Hf6IrPt (Pm-3)
functional: vdW-DF-cx
remark: doubtful: it includes the strain energy of another functional's geometry
energy of mixing from Hf3Pt and Hf3Ir in the Pm-3n structure: 2.516 meV/atom